BaCl2F2Sr(110) surface in Imma, no. 74, 8.6-Å-thick slab
functional: HSE06@PBE
E_vac − E_CBM: 1.14 eV

antifluorite sodium telluride(311) surface, 8.7-Å-thick slab
functional: DFT-LDA
surface energy σ: 0.57 J/m²

Ga2In2SSe3 in Cm, no. 8, two-dimensional crystal, 2-layer stack
functional: DFT-LDA
remark: doubtful
ionization potential: 5.69 eV

CuPt-ordered InAlP2 in R3m
functional: PET-MAD-S 1.6+D3(BJ) (machine-learned potential)
mean atomic volume: 22.7 Å³/atom

AgZr2(001) surface in I4/mmm, no. 139, 17.9-Å-thick slab
functional: DFT (PBE)
workfunction: 3.78 eV

antimony selenide in Pnma, no. 62, two-dimensional crystal, 2-layer stack
functional: PBE+D3(BJ)
theoretical direct band gap: 0.876 eV
lab value: bulk Sb2Se3 (orthorhombic, Pnma): smallest direct gap 1.17 eV (298 K)

Al2CoCu(110) surface in P4/mmm, no. 123, 6.0-Å-thick slab
functional: RPBE
workfunction: 4.60 eV

Co2Th in P6/mmm, no. 191
functional: DFT-LDA
theoretical band-gap energy: 0.00 eV

O8TiV3(001) surface in Immm, no. 71, 9.8-Å-thick slab
functional: DFT (r2SCAN)
near-Fermi-level density of states (DOS, window half-width ≈ 0.2 eV): 0.334 states/eV per atom
degree of spin polarisation around EF: 100 %
maximum local spin moment: 1.213 Bohr magnetons

BiSbSnTe4 in R3m, no. 160
functional: rev-vdW-DF2
cell length a: 4.404 Å
lattice parameter c: 41.73 Å
ρ_calc: 6.821 g/cm^3
average nearest-neighbour interatomic distance: 3.102 Å
mean interlayer spacing ⟨d⟩: 13.91 Å

MoSi4W in I4_1/amd, no. 141
functional: DFT (r2SCAN)
near-Fermi-level density of states (DOS, window half-width ≈ 0.4 eV): 0.094 states/eV per atom

GaInO3(0001) surface in R-3, no. 148, 4.7-Å-thick slab
functional: PBE+D3(BJ)
theoretical direct band gap: 1.450 eV
lab value: bulk GaInO3 (β-Ga2O3 type, C2/m): band gap 3.3 eV (approximate)